First-principles data

| Compound | Symmetry | Case | Theory | Remark | net spin moment [Bohr magnetons per atom] |
|---|---|---|---|---|---|
| NiTa$_{2}$S$_{4}$ | No. 164 | two-dimensional structure, thickness 1 layer | r2SCAN+rVV10 | doubtful: differences from other cells or methods may come from unequal k-meshes, smearings or other settings | 0.18 |